The reaction [C6H5N]H* + Mo(NMe2)4 → [C6H5N]Mo(NMe2)3* + HNMe2 (Mo(NMe2)4 = tetrakis(dimethylamido)molybdenum) at a full inhibitor layer of aniline (bound by aniline → C6H6N* + ½ H2; 2.6 per nm²), less one molecule per cell, on bare Mo(110) slab (A = 1.54 nm², P = 10 Pa) was studied in transition-state theory on rev-vdW-DF2//r²SCAN+rVV10 (remark: not checked against measurements; an unconfirmed saddle; its electronic state is in doubt; with estimated vibrations), where its Arrhenius parameter Ea for the rate constant from the adsorbed state at 250 °C equals 0.17 eV and its log10 of the first-order rate constant for reaction of the adsorbed species, in s⁻¹, at 250 °C equals 7.8.

a single gas-phase pair of neutral Cu and Nb atoms (lowest-lying state found, rV(r)/(Z_1Z_2) in atomic units) was studied in scalar-relativistic r²SCAN (remark: not checked against measurements), where its Coulomb screening function at an internuclear distance of 0.3 Å equals 0.135, its Coulomb screening function at an internuclear distance of 0.35 Å equals 0.105, its Coulomb screening function at an internuclear distance of 0.4 Å equals 0.0837, its Coulomb screening function at an internuclear distance of 0.45 Å equals 0.0670, its Coulomb screening function at an internuclear distance of 0.5 Å equals 0.0545 and its Coulomb screening function at an internuclear distance of 0.6 Å equals 0.0360.

A Ga atom (neighbours O at 1.86, 1.92, 1.93 and 2.07 Å; H at 1.62 Å; nearest metal Ga at 2.95 Å; 1.62 Å from the defect) at an O vacancy holding one H (charge +1; as H on metal; the missing O was bonded to 3 Ga; nearest metals Ga at 1.7 Å, Ga at 2.0 Å, Ga at 2.0 Å, Ga at 2.9 Å and Ga at 3.1 Å) in amorphous form of Ga2O3 was studied in LAK on r²SCAN geometries (remark: such values missed their lab check; a learned potential made the glass), where its nuclear quadrupole coupling constant C_Q of ⁷¹Ga equals -13.5 MHz and its ηQ equals 0.43.

Within CCSD(T)//ωB97X-D3(BJ), electron-impact dissociative attachment of TaOI2 gas forming TaOI and I⁻ (remark: not checked against measurements; a ground state's spin is unsure) is found to have a thermodynamic energy threshold E_thr at 0 K of 0.85 eV.

An O atom (bonded to 1 In, 1 Ga and 2 Zn; 2.78 Å from the defect) at an O vacancy holding two H (charge +2; as one H on metal and a hydroxyl; the missing O was bonded to 1 In, 1 Ga and 2 Zn; nearest metals Ga at 1.8 Å, Zn at 2.1 Å, In at 2.3 Å, Zn at 2.5 Å and Zn at 3.3 Å) in InGaZnO4 quenched into the amorphous state at 270 K ps⁻¹ was studied in HSE06 on r²SCAN geometries (remark: such values missed their lab check; a learned potential made the glass; the sign means little, as η is near 1), where its ¹⁷O NMR quadrupolar coupling parameter C_Q equals 3.11 MHz.

C on O's site next to P on Si's site in α-quartz SiO2 [P3221] (charge 0, spin 1/2, about C1 symmetry, nucleus: O with 2 Si at 1.60 to 1.63 Å, 2.85 Å from the atom with the most spin) was studied in PBEsol on HSE06 geometries, where its ¹⁷O hyperfine coupling (Axx + Ayy + Azz)/3 equals -0.42 MHz, its electron–nuclear dipolar coupling constant T for ¹⁷O (A∥ = A_iso + 2T) equals -1.88 MHz, its electric quadrupole interaction constant eQV_zz/h of O-17 equals -4.95 MHz and its site spin magnetisation (Voronoi-cell integration) equals 0.011 electrons.

Within r²SCAN with HSE06 band edges + a polaron self-interaction correction, Ta on Ge's site in rutile GeO2 [P42/mnm] (remark: spin-orbit coupling matters here, and is left out; less sure for a partly filled d or f shell; the host's gap may be too narrow; this method missed its lab check) is found to have a charge-state transition level (0/+1) referenced to the VBM of 3.23 eV and a donor ionization energy (0/+1) of 0.53 eV.

Within HSE06-D3//r²SCAN+rVV10, BH3 on hydroxylated α-Al2O3(0001) with 15.3 bridging OH per nm² (associative (non-dissociative) adsorption at 0.73 nm⁻²) (remark: not checked against measurements; counts from the monomer, though the vapour can be largely dimers) is found to have an adsorption energy, defined as E(adsorbate/surface) − E(surface) − E(free adsorbate) of -1.74 eV.

An O atom (bonded to 3 In; to 4 In without the defect; 1.71 Å from the defect) at an O vacancy (charge +2; the missing O was bonded to 3 In; nearest metals In at 2.1 Å, In at 2.1 Å, In at 2.3 Å, In at 3.5 Å and In at 3.6 Å) in amorphous In2O3 was studied in LAK on r²SCAN geometries (remark: such values missed their lab check; a learned potential made the glass; includes a lasting rearrangement of the glass), where its ¹⁷O NMR quadrupolar coupling parameter C_Q equals 4.21 MHz.

w-GaN with Zn at 12.5% of the metal sites and charge-balancing vacancies at 4.17% of the N sites (0 GPa, Ga42Zn6N46 quasirandom supercell, single configuration) was studied in HSE06 on r²SCAN+rVV10 geometries (remark: this method missed its lab check), where its computed bandgap (counting any defect levels) equals 1.60 eV.

Within r²SCAN+rVV10, a w-Zn0.67Mg0.33O(0001) capacitor (Al(111) electrodes, shorted, V = 0) (8 cation planes thick, ordered alloy with zigzag chains of the rarer cation, fcc Al strained to fit the film, single domain, planes counted from the interface that the polarization points away from) (remark: not checked against measurements; an electrode reconstructed; an interface reacted) is found to have an out-of-plane polar shift between the cation and anion sublattices at cation layer 7 of 0.66 Å and an out-of-plane polar shift between the cation and anion sublattices at cation layer 8 of -1.15 Å.

a free-standing Hf0.5Zr0.5O2 slab (parent phase: monoclinic P21/c, orientation: (010), cation layers: 6) (Hf planes alternating with Zr planes, HF coverage: 2 per 27 Å² cell on each face) was studied in r²SCAN on r²SCAN+rVV10 geometries (remark: not checked against measurements; sensitive to the arrangement of H), where its absolute value of the vacuum-level discontinuity across the film equals 0.01 eV.

Within r²SCAN+rVV10, an In atom (bonded to 3 Br) of gaseous indium tribromide (InBr3) (one molecule in free space) is found to have a d(In–Br) of 2.44 Å.

(CH3)2AlCl adsorbed on Si(100)-(2×1) with each dimer atom bonded to a single Br (coverage 0.85 per nm², reacted: split into AlCH3ClBr (with Br from the surface, unbound) and CH3 (on Si), 1 Al-C bond opened) was studied in RPBE-D3//r²SCAN+rVV10 (remark: not checked against measurements; counts from the monomer, though the vapour can be largely dimers; other products may be lower), where its reactive adsorption energy relative to the gas-phase molecule (negative = exothermic) equals -1.18 eV.

Within r²SCAN on r²SCAN+rVV10 geometries, a surface O atom (bonded to 3 Zr, and to W of the adsorbate; 0.5 Å below the adsorbate-free surface's top heavy atom) beside reacted WF6 (split into F5W (on O and Zr) and F (on Zr)) on pristine (-111) facet of m-ZrO2 (at a coverage of 0.75/nm²) (remark: other products may be lower) is found to have a ground-state q_Bader(O) of -1.22 e and a QTAIM charge of O in the presence of the core hole, including the hole's charge of -0.78 e.

the P-4m2 phase of Si3Ge with tin substituted for 0.694% of its silicon atoms (2.5×10²⁰ dopants per cm³) (ordered alloy, periodic array of neutral dopants, site beside 2 Si and 2 Ge, at the undoped r2SCAN lattice, site symmetry mm2, no spin-orbit coupling) was studied in DFT (r2SCAN) (remark: the same calculation in HSE06 missed its lab check; another form is close in energy, and other methods may prefer it), where its computed ΔEg on doping (host-like band edges) equals -0.012 eV.

The (0001) I2 intrinsic stacking fault in beryllium monoxide (BeO) [P6_3mc] (in-plane biaxial strain of −2% (negative = compressive)) was studied in DFT (r2SCAN) (remark: not checked against measurements), where its fault energy per unit area equals 55.0 mJ/m².

Sb on Ge's site in diamond-cubic Ge [Fd-3m] (charge +1, no free-carrier scattering, 1e20 defects/cm³) was studied in r²SCAN + T-matrix and Boltzmann transport (remark: this method missed its lab check on dopants that give free carriers), where its phonon thermal conductivity degradation (T = 300 K) equals 18 % and its excess thermal resistivity at 300 K equals 3.7 m K/kW.

Within scalar-relativistic ωB97M-V, an isolated pair of neutral V and Hf atoms (lowest electronic state found, relative to the separate atoms) (remark: not checked against measurements) is found to have an interaction energy at a separation of 0.3 Å of 9237.2 eV, an interaction energy at a separation of 0.35 Å of 6144.8 eV, an interaction energy at a separation of 0.4 Å of 4177.7 eV, an interaction energy at a separation of 0.45 Å of 2899.6 eV, an interaction energy at a separation of 0.5 Å of 2065.0 eV and an interaction energy at a separation of 0.6 Å of 1117.0 eV.

Bismuth replacing silicon (Bi_Si) in β-moly disilicide (using elemental reference phases for the atomic chemical potentials) was studied in rev-vdW-DF2 with HSE06 band edges (remark: an unsure finite-size correction; not checked against measurements), where its formation energy for EF in the middle of the band gap equals 4.81 eV and its most stable charge state with the Fermi level at midgap equals 1 e.

A Cl atom (in ClP; bonded to P) of reacted PCl3 (split into ClP (on Ir) and 2 × Cl (on Ir)) on Ir(111) (clean surface) (at a coverage of 0.98/nm²) was studied in RPBE ΔSCF on r²SCAN+rVV10 geometries (remark: not checked against measurements; other products may be lower), where its Cl 2p3/2 CLS vs. P-bonded Cl in gas-phase PCl3 (WF of the adsorbate-free surface added) equals -2.07 eV.

Within r²SCAN+rVV10//rev-vdW-DF2, the reaction cyclo[CCCH2CHCHCHCH2CH]* + O* → cyclo[CCCH2CHCHCCH2CH]* + OH* on Rh(111) (remark: the same calculation in rev-vdW-DF2 missed its lab check; the slab's lower magnetic state isn't used) is found to have a barrier height from the separately adsorbed reactants of 1.57 eV.

a single Cu adatom at a close-packed step on Cu(100) with 50% Sn in the edge row, at every other site was studied in transition-state theory on PBEsol with r²SCAN+rVV10's prefactor (remark: the same calculation in r2SCAN+rVV10 missed its lab check on barriers; the adatom is metastable, as it's lower once it enters or rearranges the surface; the added element's arrangement is assumed; the prefactor is assumed, and may be tenfold off), where its exchange-mediated step-descent rate per path, 25 °C equals 1e+08 s⁻¹, its exchange-mediated step-descent rate per path, 100 °C equals 8.5e+08 s⁻¹, its exchange-mediated step-descent rate per path, 250 °C equals 9.3e+09 s⁻¹ and its exchange-mediated step-descent rate per path, 400 °C equals 3.5e+10 s⁻¹.

the reaction Ru(Me-amd)2* + H* → Ru(Me-amd)* + HMe-amd* on Ru(10-11) (HMe-amd: N,N'-dimethylacetamidine, Me-amd: N,N'-dimethylacetamidinate) was studied in harmonic transition-state theory on rev-vdW-DF2 (remark: this method missed its lab check on barriers; the saddle is only one stage's, and another may be higher; DFT didn't follow the whole path), where its lg(kf/s⁻¹) at 200 °C, site-normalised, unit coverages equals -11.6, its lg(kf/s⁻¹) at 300 °C, site-normalised, unit coverages equals -7.0, its lg(kf/s⁻¹) at 400 °C, site-normalised, unit coverages equals -3.8 and its log₁₀(k_−1/s⁻¹), reverse step, per site with θ = 1 for each reacting adsorbate, T = 300 °C equals -2.3.